Simulation summary

compound; space group; system; functional; remark; result
AgBiOTe; Cmme; under 1.5 GPa; r2SCAN; -; volume per atom 22 Å3/atom
L12 YAl3; -; -; vdW-DF-cx; -; "density of states within about 0.2 eV of the Fermi energy 0.306 states/eV per atom; average Fermi velocity 8.089 10⁵ m/s; total-energy difference E − E_P63/mmc 1.45 meV atom⁻¹"
Sr2Ru2NiIrAs4; C222; -3.6% equibiaxial strain in (010), other strain components zero; PBEsol; without LO-TO splitting; highest-frequency Γ mode without LO–TO splitting 312 cm-1
Cs3TaTe2Po2; Fmm2; -; PET-MAD-S 1.6 (machine-learned potential); -; lowest optical phonon frequency at Γ (imaginary shown as negative) 24.51 cm-1
CdZn2HgSeTe3; Cm; -; Stillinger-Weber (force field); -; "polycrystalline shear modulus in the Voigt-Reuss-Hill approximation 20.82 GPa; Hill Young's modulus EH 55.18 GPa; maximum phonon frequency at Γ (simulation cell) 289.7 cm-1; excess enthalpy over a mechanical mixture of R3m CdHg3SeTe3 and R3m CdZn3SeTe3 4.395 meV atom⁻¹; ν_VRH 0.325; polycrystalline longitudinal elastic wave velocity vl 3.547 km s⁻¹"
Ca4CuZn; P4/mmm; -; PBEsol; -; "lowest optical phonon frequency at Γ (imaginary shown as negative) 49.78 cm-1; ρab (phonon-limited, 300 K) 21.10 μΩ-cm; phonon-limited electrical resistivity ρc at 300 K 17.40 μΩ-cm; electron-phonon mass enhancement parameter λ 0.282; electron mean free path at 300 K 8.561 nm"
CsHgInCl6; P312; -; r²SCAN+D4; -; E_form -1.5 eV atom⁻¹
NaSbSe2; R-3m; (11-20) biaxial strain, ε = +1.5%; r2SCAN; -; "E(ε) − E(0) 2.845 meV atom⁻¹; mean in-plane stress (negative in compression) 1.147 GPa"
Sn3C2Si3; P3m1; -; PBEsol; -; theoretical band gap Eg 0.0 eV
FePd7; Fm-3m; -; HSE06; without LO-TO splitting; highest-frequency Γ mode without LO–TO splitting 239 cm-1
MnCo2Al; Fm-3m; (001) biaxial strain, ε = +1.6%; HSE06; -; "density of states within about 0.2 eV of the Fermi energy 0.377 states/eV per atom; spin polarization near the Fermi level -30.90 %; largest single-site spin moment (m_max) 4.000 μB"
LaCuN; P4/nmm; -; optPBE-vdW; -; volume per atom 17 Å3/atom
BaAu2Ga; R-3m; -; MS-B86bl; -; "density of states within about 0.2 eV of the Fermi energy 0.410 states/eV per atom; average Fermi velocity 7.682 10⁵ m/s"
MgSiAsP; I212121; -; DD-RSH-CAM; -; theoretical band gap Eg 2.0 eV
Ca3AlO; Pm-3m; -1% uniaxial strain along [110]; MACE-MPA-0 (machine-learned potential); -; lowest optical phonon frequency at Γ (imaginary shown as negative) 121.9 cm-1
Se4O9; R-3; (0001) biaxial strain, ε = -2%; vdW-DF3-opt1; -; volume per atom 12 Å3/atom
Ga4C3; R-3m; (0001) biaxial strain, ε = -1.6%; HSE06; -; "lattice constant a 3.319 Å; cell length c 26.47 Å; mass per unit volume 6.214 g/cc; mean distance to the closest neighbouring atom 1.988 Å; minimum distance from Ga to its nearest neighbors 1.946 Å; longest Ga bond length in the first coordination shell 2.175 Å"
Pd2Ga2Al; P-3m1; -; PBEsol; -; "lowest optical phonon frequency at Γ (imaginary shown as negative) 115.8 cm-1; ρab (phonon-limited, 300 K) 9.031 μΩ-cm; phonon-limited electrical resistivity ρc at 300 K 11.71 μΩ-cm; electron-phonon mass enhancement parameter λ 0.278; electron mean free path at 300 K 15.32 nm"
CaPdNiP2; I-4m2; -; LDA; doubtful: it includes the strain energy of another functional's geometry; E_form -0.9 eV atom⁻¹
YSc3O8; Cm; -; PBEsol; -; theoretical Eg (direct) 3.570 eV
Co4GaAlSn2; Pmmm; -; LDA; -; "density of states within about 0.4 eV of the Fermi energy 0.575 states/eV per atom; spin polarization near the Fermi level -6.44 %; largest single-site spin moment (m_max) 0.668 μB"
YInSTe; R3m; -; HSE06; -; bulk elastic modulus 23 GPa
AgCuSb; F-43m; -; HSE06; without LO-TO splitting; highest-frequency Γ mode without LO–TO splitting 171 cm-1
PtTeSe; P3m1; -; WC; doubtful: it relaxed to a cell whose proportions differ from the given one's by over 8%; theoretical band gap Eg 0.0 eV